When a sheet of ReSeTe (space group P-1) (2 layers) is calculated with MS-B86bl, the electron affinity is 3.72 eV.

When a 2D sheet of monoclinic Au₃O₆Tl (space group C2/m) (number of layers: 2) is calculated with HISS, the ionization energy is 8.18 eV.

When monoclinic S₃SeTe₂Y₄ (space group C2) is calculated with r2SCAN, the hole mass (harmonic mean over directions) is 0.433 m_e, the shear modulus (Hill average) is 24.51 GPa, the Young's modulus (Hill average) is 62.97 GPa, the energy of mixing from Y2Se2Te and Y2S2Te in the Immm structure is 4.376 meV/atom, the Poisson's ratio (Hill average) is 0.284 and the longitudinal speed of sound in a polycrystal is 4.380 km/s.

We ran HSEsol on the (10-10) face of rhombohedral BaO₃Zr (space group R-3c) (slab thickness = 3.4 Å) and found that its ionization energy is 6.51 eV.

When YRhAu2 (space group P4/mmm) is calculated with r2SCAN, the lattice constant a is 4.083 Å and the lattice constant c is 4.345 Å.

We ran TPSS on a (10-10) slab of F₃Ga (thickness t ≈ 7 Å) and found that its electron affinity is 5.34 eV.

We ran PBEsol on the (110) face of tetragonal Al₄Pt₂RhRu (space group P4mm) (slab thickness = 6.5 Å) and found that its work function is 4.85 eV.

When a sheet of ZrSSe (space group P2/m) (2 layers) is calculated with r²SCAN+rVV10, the calculated smallest direct gap is 0.950 eV.

When monoclinic ordered Sn₁.₅Si₃.₅C (space group Cm) is calculated with PBEsol, the density is 4.387 g/cm³, the mean distance to the nearest neighbour is 2.172 Å, the lattice constant a is 11.68 Å, the lattice constant b is 3.204 Å, the lattice constant c is 11.79 Å and the β of the conventional cell is 98.42 °.

When tetragonal GeNbO₆Sc (space group P4₂nm) is calculated with MACE-MPA-0 (machine-learned potential), the bulk modulus is 179 GPa.

When neutral V_Sb in tetragonal ordered AlP₀.₈Sb₀.₂ (space group I-4) (40-atom supercell, referenced to the pure elements) is calculated with rMS-RPBEl (remark: doubtful: it includes the strain energy of another functional's geometry), the formation energy is 3.43 eV.

When the (010) surface of Ni2CuAl4 (space group Amm2) (4.1 Å film) is calculated with PBEsol, the density of states within about 0.2 eV of the Fermi level is 0.630 states/eV per atom.

We ran LDA on neutral Teᵢ in cubic Co₂PtTe₄ (space group Fd-3m) (28-atom supercell) and found that its density of states within about 0.4 eV of the Fermi level is 0.506 states/eV per atom.

We ran PBEsol on the (11-20) face of hexagonal MnSe (space group P6₃/mmc) (slab thickness = 9.4 Å) (remark: not the ground state) and found that its net magnetic moment is 1.97 μB/atom.

We ran rev-vdW-DF2 on a 2D sheet of rhombohedral BiSbTe₃ (space group R3m) (number of layers: 2) (remark: doubtful) and found that its ionization energy is 5.13 eV.

When rhombohedral N₅Ti₂VZr₂ (space group R3m) is calculated with r2SCAN, the density of states within about 0.4 eV of the Fermi level is 0.466 states/eV per atom.

We ran PBEsol on the (001) face of tetragonal O₆TaTi₂ (space group P4₂/mnm) (slab thickness = 8.9 Å) and found that its electron affinity is 3.61 eV.

We ran r2SCAN on Hg substituting for Al in Mo3Al2C (space group P4132) (1 in 8) and found that its lattice constant a is 6.885 Å, its mean distance from the doped site to its 12 nearest neighbours is 2.877 Å and its change in volume per atom is 1.414 %.

When monoclinic C₃Mg₂ (space group C2/m) is calculated with mBEEF, the calculated widest gap near the Fermi level is 2.030 eV and the calculated gap between filled and empty levels is 2.030 eV.

When Bi substituting for Hg in Mg3HgSe4 (space group Pmn21) (1 in 4) is calculated with HSE06, the lattice constant a is 8.555 Å, the lattice constant b is 7.422 Å, the lattice constant c is 6.967 Å, the mean distance from the doped site to its 4 nearest neighbours is 2.958 Å and the change in volume per atom is 1.989 %.

We ran PBEsol on monoclinic AgBaCuSSe (space group C2/m) and found that its volume is 22.1 Å³/atom.

We ran r2SCAN on Fe substituting for Ti (14-fold site) in HfTi4N (space group P-1) (1 in 24) and found that its density of states within about 0.4 eV of the Fermi level is 0.845 states/eV per atom, its spin polarisation near the Fermi level is 0.80 %, its net spin moment of the cell is 2.733 μB and its largest spin moment on one atom is 2.546 μB.

When the (010) surface of Ta3V2Mo3 (space group Immm) (9.0 Å film) is calculated with r2SCAN, the density of states within about 0.2 eV of the Fermi level is 0.878 states/eV per atom.

When monoclinic Ni₅Pt₄ (space group C2/m) is calculated with EAM (force field) (remark: without LO-TO splitting), the highest zone-center phonon frequency is 243 cm-1.